{"compound": "TaNbFe", "space_group": "Imma", "method": "LAK", "DOS near EF (about ±0.2 eV) [states/eV per atom]": 0.834}
{"compound": "GeSc2STe3", "space_group": "R3m", "system": "+0.5% biaxial strain in the (0001) plane", "method": "rVV10", "DOS near EF (about ±0.2 eV) [states/eV per atom]": 0.275, "total energy per atom referenced to zero strain [meV atom⁻¹]": 0.405, "avg. in-plane stress (+ = tension) [GPa]": 0.470}
{"compound": "tetragonal MnPdNi2", "space_group": "P4/mmm", "method": "r2SCAN+rVV10", "DOS near EF (about ±0.2 eV) [states/eV per atom]": 0.515, "average band velocity magnitude at EF [10⁵ m/s]": 4.801, "degree of spin polarisation around EF [%]": -38.06, "maximum local spin moment [μ_B]": 3.845}
{"compound": "orthorhombic NbZr2C", "space_group": "Cmcm", "method": "DFT (PBEsol)", "DOS near EF (about ±0.2 eV) [states/eV per atom]": 0.836}
{"compound": "monoclinic TaWAl2", "space_group": "Pm", "method": "HSE03", "DOS near EF (about ±0.2 eV) [states/eV per atom]": 0.316, "average band velocity magnitude at EF [10⁵ m/s]": 6.010}
{"compound": "hexagonal Mg4PtAgGe2", "space_group": "P-6m2", "method": "r2SCAN+SOC", "DOS near EF (about ±0.2 eV) [states/eV per atom]": 0.324}
{"compound": "tetragonal ScHfZnCd", "space_group": "P4mm", "method": "r2SCAN+rVV10", "DOS near EF (about ±0.2 eV) [states/eV per atom]": 0.706, "average band velocity magnitude at EF [10⁵ m/s]": 2.875}
{"compound": "Ti3LiAl2", "space_group": "Cmmm", "system": "on the lattice of Ti3ZnAl2", "method": "HSE12s", "DOS near EF (about ±0.2 eV) [states/eV per atom]": 0.706}
{"compound": "tetragonal Nb2GaSb3", "space_group": "P-4m2", "method": "DFT (r2SCAN)", "DOS near EF (about ±0.2 eV) [states/eV per atom]": 0.262}
{"compound": "TaNiB", "space_group": "Cmcm", "method": "DFT (PBEsol)", "DOS near EF (about ±0.2 eV) [states/eV per atom]": 0.347, "direction-averaged Drude plasma frequency [eV]": 3.624, "orientationally averaged ρλ figure of merit [10⁻¹⁶ Ω m²]": 15.96}
{"compound": "Sc2Ru3Sn", "space_group": "P-3m1", "method": "r2SCAN-L", "DOS near EF (about ±0.2 eV) [states/eV per atom]": 0.726}
{"compound": "trigonal Ta2Mo3VC3", "space_group": "P3m1", "system": "lattice fixed to that of Ta2Nb3VC3", "method": "BEEF-vdW", "DOS near EF (about ±0.2 eV) [states/eV per atom]": 0.514}